DFT results

r2SCAN run on Al3Sc in Pm-3m, L12 structure, under a constant hydrostatic pressure of 4 GPa, in tension along [100], other stresses relaxed, stress and strain counted from the hydrostatic state (remark: past the first instability in r2SCAN) finished: spacing of the Al-Al neighbours stretched most by the load at 30% strain in tension = 3.259 Å, spacing of the Al-Al neighbours stretched most by the load at 32.5% strain in tension = 3.296 Å, spacing of the Al-Al neighbours stretched most by the load at 35% strain in tension = 3.334 Å